According to r2SCAN+rVV10, Ti₃Ca₂O₈ (C2/m) has a volume of 12.2 Å³ per atom.
At the r2SCAN level, TaYN₂ (P6₃/mmc) shows a formation energy of -1.64 eV per atom.
At the r2SCAN level, PtNb₆Ge (Pm3̄) shows a volume of 17.2 Å³ per atom.
At the Ziman's formula (on r2SCAN's electron-phonon coupling, with PBEsol's spin-orbit correction) level, Sc₅AsTe₅ (C2/m) shows a rise of the phonon-limited resistivity with temperature at 300 K in r2SCAN, with any correction for spin-orbit coupling of 0.362 % per K.
According to r2SCAN, AgCrP₂S₆ (silver chromium thiophosphate) (P3̄1c) has a formation energy of -0.48 eV per atom.
At the r2SCAN level, DyRhGa5 (P4/mmm) shows a formation energy of -0.63 eV per atom.
At the r2SCAN level, Fe2Al2SiTe2 (P-3m1) shows a volume of 20.6 Å³ per atom.
At the r2SCAN level, Mo₄SiO₈(100) surface (F4̄3m) shows a surface energy of 0.70 J/m².